{"formula": "isolated neutral Sr–Te atom pair", "case": "lowest electronic state found, relative to the separate atoms", "xc": "scalar-relativistic Hartree-Fock", "remark": "not checked against measurements", "E_int at R = 0.3 Å [eV]": 11519.8, "E_int at R = 0.35 Å [eV]": 7909.8, "E_int at R = 0.4 Å [eV]": 5455.6, "E_int at R = 0.45 Å [eV]": 3884.8, "E_int at R = 0.5 Å [eV]": 2866.3, "E_int at R = 0.6 Å [eV]": 1673.1}
{"formula": "an isolated pair of neutral Tc and Os atoms", "case": "lowest electronic state found, relative to the separate atoms", "xc": "scalar-relativistic MP2", "remark": "not checked against measurements; lacks spin-orbit coupling, which matters here; far from CCSD(T), as second order isn't enough", "E_int at R = 1.5 Å [eV]": 10.49, "E_int at R = 1.6 Å [eV]": 2.652}
{"formula": "isolated neutral He–Ar atom pair", "case": "lowest electronic state found, relative to the separate atoms", "xc": "scalar-relativistic CCSD(T)", "remark": "the same calculation in r2SCAN missed its lab check on noble gases' repulsion below 80 eV", "E_int at R = 0.6 Å [eV]": 77.07, "E_int at R = 0.7 Å [eV]": 50.07, "E_int at R = 0.8 Å [eV]": 35.92, "E_int at R = 0.9 Å [eV]": 26.96, "E_int at R = 1 Å [eV]": 20.08, "E_int at R = 1.1 Å [eV]": 14.86}
{"formula": "an isolated pair of neutral Co and Ge atoms", "case": "lowest electronic state found, relative to the separate atoms", "xc": "scalar-relativistic ωB97M-V", "remark": "not checked against measurements", "E_int at R = 0.6 Å [eV]": 742.7, "E_int at R = 0.7 Å [eV]": 440.0, "E_int at R = 0.8 Å [eV]": 264.1, "E_int at R = 0.9 Å [eV]": 159.2, "E_int at R = 1 Å [eV]": 96.81, "E_int at R = 1.1 Å [eV]": 58.91}
{"formula": "an isolated pair of neutral Nb and Pd atoms", "case": "lowest electronic state found, relative to the separate atoms", "xc": "scalar-relativistic MP2", "remark": "not checked against measurements", "E_int at R = 1.2 Å [eV]": 70.85, "E_int at R = 1.3 Å [eV]": 42.41, "E_int at R = 1.4 Å [eV]": 24.52, "E_int at R = 1.5 Å [eV]": 13.29, "E_int at R = 1.6 Å [eV]": 6.302, "E_int at R = 1.8 Å [eV]": -0.556}
{"formula": "isolated neutral Sr–Y atom pair", "case": "lowest electronic state found, relative to the separate atoms", "xc": "scalar-relativistic r²SCAN", "remark": "not checked against measurements", "E_int at R = 0.3 Å [eV]": 9315.2, "E_int at R = 0.35 Å [eV]": 6211.3, "E_int at R = 0.4 Å [eV]": 4346.3, "E_int at R = 0.45 Å [eV]": 3181.5, "E_int at R = 0.5 Å [eV]": 2292.7, "E_int at R = 0.6 Å [eV]": 1242.1}
{"formula": "an isolated pair of neutral P and Sb atoms", "case": "lowest electronic state found, relative to the separate atoms", "xc": "scalar-relativistic r²SCAN", "remark": "not checked against measurements", "E_int at R = 1.3 Å [eV]": 36.98, "E_int at R = 1.4 Å [eV]": 23.61, "E_int at R = 1.5 Å [eV]": 14.13, "E_int at R = 1.6 Å [eV]": 7.507, "E_int at R = 1.8 Å [eV]": 0.049, "E_int at R = 2 Å [eV]": -2.847}
{"formula": "isolated neutral Si–Ni atom pair", "case": "lowest electronic state found, relative to the separate atoms", "xc": "scalar-relativistic PBE0", "remark": "not checked against measurements", "E_int at R = 0.2 Å [eV]": 7480.6, "E_int at R = 0.25 Å [eV]": 4743.8, "E_int at R = 0.3 Å [eV]": 3094.1, "E_int at R = 0.35 Å [eV]": 2095.6, "E_int at R = 0.4 Å [eV]": 1460.6, "E_int at R = 0.45 Å [eV]": 1045.2}
{"formula": "isolated neutral Cr–Hf atom pair", "case": "lowest electronic state found, relative to the separate atoms", "xc": "scalar-relativistic r²SCAN", "remark": "not checked against measurements", "E_int at R = 0.7 Å [eV]": 638.1, "E_int at R = 0.8 Å [eV]": 357.3, "E_int at R = 0.9 Å [eV]": 204.1}
{"formula": "isolated neutral C–Mo atom pair", "case": "lowest electronic state found, relative to the separate atoms", "xc": "scalar-relativistic LDA", "remark": "not checked against measurements", "E_int at R = 1.5 Å [eV]": -5.976}
{"formula": "an isolated pair of neutral Si and Nb atoms", "case": "lowest electronic state found, relative to the separate atoms", "xc": "scalar-relativistic Hartree-Fock", "remark": "not checked against measurements", "E_int at R = 1.1 Å [eV]": 72.73, "E_int at R = 1.2 Å [eV]": 47.17, "E_int at R = 1.3 Å [eV]": 30.96, "E_int at R = 1.4 Å [eV]": 20.44, "E_int at R = 1.5 Å [eV]": 13.20, "E_int at R = 1.6 Å [eV]": 8.419}
{"formula": "isolated neutral Y–Ir atom pair", "case": "lowest electronic state found, relative to the separate atoms", "xc": "scalar-relativistic CCSD(T)", "remark": "not checked against measurements; lacks spin-orbit coupling, which matters here", "E_int at R = 1.8 Å [eV]": -2.121, "E_int at R = 2 Å [eV]": -4.885}
{"formula": "isolated neutral Mg–Cr atom pair", "case": "lowest electronic state found, relative to the separate atoms", "xc": "scalar-relativistic CCSD(T)", "remark": "not checked against measurements", "E_int at R = 0.45 Å [eV]": 830.3, "E_int at R = 0.5 Å [eV]": 607.1, "E_int at R = 0.6 Å [eV]": 352.4, "E_int at R = 0.7 Å [eV]": 224.1, "E_int at R = 0.8 Å [eV]": 149.2, "E_int at R = 0.9 Å [eV]": 98.81}
{"formula": "an isolated pair of neutral Ag and Cd atoms", "case": "lowest electronic state found, relative to the separate atoms", "xc": "scalar-relativistic MP2", "remark": "not checked against measurements; less sure, as one determinant describes the pair poorly", "E_int at R = 1.3 Å [eV]": 73.14}
{"formula": "isolated neutral Mn–Sr atom pair", "case": "lowest electronic state found, relative to the separate atoms", "xc": "scalar-relativistic PBE0", "remark": "not checked against measurements", "E_int at R = 2 Å [eV]": 2.681, "E_int at R = 2.2 Å [eV]": 1.886, "E_int at R = 2.4 Å [eV]": 1.327, "E_int at R = 2.6 Å [eV]": 0.772, "E_int at R = 2.8 Å [eV]": 0.468, "E_int at R = 3 Å [eV]": 0.347}
{"formula": "isolated neutral Li–W atom pair", "case": "lowest electronic state found, relative to the separate atoms", "xc": "scalar-relativistic CCSD(T)", "remark": "not checked against measurements; lacks spin-orbit coupling, which matters here", "E_int at R = 1.3 Å [eV]": 8.130, "E_int at R = 1.4 Å [eV]": 5.628, "E_int at R = 1.5 Å [eV]": 4.168, "E_int at R = 1.8 Å [eV]": 0.562, "E_int at R = 2 Å [eV]": -0.631}
{"formula": "isolated neutral Pd–Ba atom pair", "case": "lowest electronic state found, relative to the separate atoms", "xc": "scalar-relativistic PBE0", "remark": "not checked against measurements", "E_int at R = 0.8 Å [eV]": 696.6, "E_int at R = 0.9 Å [eV]": 438.1, "E_int at R = 1 Å [eV]": 271.9, "E_int at R = 1.1 Å [eV]": 168.5, "E_int at R = 1.2 Å [eV]": 104.8, "E_int at R = 1.3 Å [eV]": 65.37}
{"formula": "isolated neutral Li–Ni atom pair", "case": "lowest electronic state found, relative to the separate atoms", "xc": "scalar-relativistic r²SCAN", "remark": "not checked against measurements", "E_int at R = 0.3 Å [eV]": 713.7, "E_int at R = 0.35 Å [eV]": 480.6, "E_int at R = 0.4 Å [eV]": 336.7, "E_int at R = 0.45 Å [eV]": 243.8, "E_int at R = 0.5 Å [eV]": 180.8, "E_int at R = 0.6 Å [eV]": 102.8}
{"formula": "isolated neutral Kr–I atom pair", "case": "lowest electronic state found, relative to the separate atoms", "xc": "scalar-relativistic Hartree-Fock", "remark": "not checked against measurements", "E_int at R = 0.3 Å [eV]": 11149.1, "E_int at R = 0.35 Å [eV]": 7635.7, "E_int at R = 0.4 Å [eV]": 5293.2, "E_int at R = 0.45 Å [eV]": 3758.0, "E_int at R = 0.5 Å [eV]": 2761.2, "E_int at R = 0.6 Å [eV]": 1606.2}
{"formula": "an isolated pair of neutral Zr and La atoms", "case": "lowest electronic state found, relative to the separate atoms", "xc": "scalar-relativistic ωB97M-V", "remark": "not checked against measurements", "E_int at R = 2.4 Å [eV]": -2.323}
{"formula": "isolated neutral Ca–Ge atom pair", "case": "lowest electronic state found, relative to the separate atoms", "xc": "scalar-relativistic LDA", "remark": "not checked against measurements", "E_int at R = 1.8 Å [eV]": 2.899, "E_int at R = 2 Å [eV]": 0.695, "E_int at R = 2.2 Å [eV]": -0.702, "E_int at R = 2.4 Å [eV]": -1.654}
{"formula": "isolated neutral C–Sc atom pair", "case": "lowest electronic state found, relative to the separate atoms", "xc": "scalar-relativistic LDA", "remark": "not checked against measurements", "E_int at R = 0.1 Å [eV]": 9313.3, "E_int at R = 0.125 Å [eV]": 6542.2, "E_int at R = 0.15 Å [eV]": 4831.1, "E_int at R = 0.2 Å [eV]": 2862.3, "E_int at R = 0.25 Å [eV]": 1803.1, "E_int at R = 0.3 Å [eV]": 1190.9}
{"formula": "isolated neutral Rb–Ag atom pair", "case": "lowest electronic state found, relative to the separate atoms", "xc": "scalar-relativistic MP2", "remark": "not checked against measurements", "E_int at R = 1 Å [eV]": 199.1, "E_int at R = 1.1 Å [eV]": 125.8, "E_int at R = 1.2 Å [eV]": 81.19, "E_int at R = 1.3 Å [eV]": 53.11, "E_int at R = 1.4 Å [eV]": 34.93, "E_int at R = 1.5 Å [eV]": 22.97}
{"formula": "isolated neutral He–Cd atom pair", "case": "lowest electronic state found, relative to the separate atoms", "xc": "scalar-relativistic ωB97M-V", "remark": "not checked against measurements", "E_int at R = 0.7 Å [eV]": 78.86, "E_int at R = 0.8 Å [eV]": 50.82, "E_int at R = 0.9 Å [eV]": 33.28, "E_int at R = 1 Å [eV]": 22.00, "E_int at R = 1.1 Å [eV]": 14.71, "E_int at R = 1.2 Å [eV]": 9.995}
{"formula": "an isolated pair of neutral Co and I atoms", "case": "lowest electronic state found, relative to the separate atoms", "xc": "scalar-relativistic PBE0", "remark": "not checked against measurements", "E_int at R = 0.7 Å [eV]": 665.3, "E_int at R = 0.8 Å [eV]": 409.8, "E_int at R = 0.9 Å [eV]": 255.7, "E_int at R = 1 Å [eV]": 157.5, "E_int at R = 1.1 Å [eV]": 98.37, "E_int at R = 1.2 Å [eV]": 63.67}
{"formula": "an isolated pair of neutral Ar and Sb atoms", "case": "lowest electronic state found, relative to the separate atoms", "xc": "scalar-relativistic ωB97M-V", "remark": "not checked against measurements", "E_int at R = 0.25 Å [eV]": 9559.0, "E_int at R = 0.3 Å [eV]": 6368.9, "E_int at R = 0.35 Å [eV]": 4304.0, "E_int at R = 0.4 Å [eV]": 3025.6, "E_int at R = 0.45 Å [eV]": 2201.3, "E_int at R = 0.5 Å [eV]": 1650.3}
{"formula": "an isolated pair of neutral In and Pt atoms", "case": "lowest electronic state found, relative to the separate atoms", "xc": "scalar-relativistic CCSD(T)", "remark": "not checked against measurements; lacks spin-orbit coupling, which matters here", "E_int at R = 1.1 Å [eV]": 197.1, "E_int at R = 1.2 Å [eV]": 127.6, "E_int at R = 1.3 Å [eV]": 82.68, "E_int at R = 1.4 Å [eV]": 52.63, "E_int at R = 1.5 Å [eV]": 32.64, "E_int at R = 1.6 Å [eV]": 19.54}
{"formula": "isolated neutral V–Cs atom pair", "case": "lowest electronic state found, relative to the separate atoms", "xc": "scalar-relativistic LDA", "remark": "not checked against measurements", "E_int at R = 1.3 Å [eV]": 50.37, "E_int at R = 1.4 Å [eV]": 33.34, "E_int at R = 1.5 Å [eV]": 21.98, "E_int at R = 1.6 Å [eV]": 14.31, "E_int at R = 1.8 Å [eV]": 5.596, "E_int at R = 2 Å [eV]": 1.748}
{"formula": "isolated neutral Si–Sn atom pair", "case": "lowest electronic state found, relative to the separate atoms", "xc": "scalar-relativistic r²SCAN", "remark": "not checked against measurements", "E_int at R = 0.7 Å [eV]": 472.5, "E_int at R = 0.8 Å [eV]": 286.9, "E_int at R = 0.9 Å [eV]": 175.4, "E_int at R = 1 Å [eV]": 110.1, "E_int at R = 1.1 Å [eV]": 70.94, "E_int at R = 1.2 Å [eV]": 46.60}
{"formula": "isolated neutral Li–Ag atom pair", "case": "lowest electronic state found, relative to the separate atoms", "xc": "scalar-relativistic r²SCAN", "remark": "not checked against measurements", "E_int at R = 0.8 Å [eV]": 68.97, "E_int at R = 0.9 Å [eV]": 43.23, "E_int at R = 1 Å [eV]": 27.05, "E_int at R = 1.1 Å [eV]": 16.94, "E_int at R = 1.2 Å [eV]": 10.59, "E_int at R = 1.3 Å [eV]": 6.523}
{"formula": "isolated neutral Nb–Hf atom pair", "case": "lowest electronic state found, relative to the separate atoms", "xc": "scalar-relativistic PBE0", "remark": "not checked against measurements", "E_int at R = 0.8 Å [eV]": 586.3, "E_int at R = 0.9 Å [eV]": 351.4, "E_int at R = 1 Å [eV]": 212.1}
{"formula": "isolated neutral Sn–I atom pair", "case": "lowest electronic state found, relative to the separate atoms", "xc": "scalar-relativistic LDA", "remark": "not checked against measurements", "E_int at R = 1.4 Å [eV]": 56.60, "E_int at R = 1.5 Å [eV]": 37.85, "E_int at R = 1.6 Å [eV]": 24.92, "E_int at R = 1.8 Å [eV]": 9.504, "E_int at R = 2 Å [eV]": 1.915, "E_int at R = 2.2 Å [eV]": -1.686}